DFT results

Q: What does WC give for Th3Ge2 (space group No. 127)?
A: The density of states within about 0.2 eV of the Fermi level is 0.905 states/eV per atom.